{"compound": "underdense amorphous InGaZnO₄ of density 5.53 g/cm³", "system": "O atom (bonded to 4 In; 3.16 Å from the defect) at an O vacancy holding two H (charge 0; as two H on metals; the missing O was bonded to 2 In and 2 Zn; nearest metals In at 2.0 Å, Zn at 2.2 Å, In at 2.3 Å, Zn at 2.5 Å and Zn at 3.5 Å)", "method": "LAK on r²SCAN geometries", "remark": "such values missed their lab check; a learned potential made the glass; the sign means little, as η is near 1", "quadrupole coupling C_Q of ¹⁷O [MHz]": 1.41}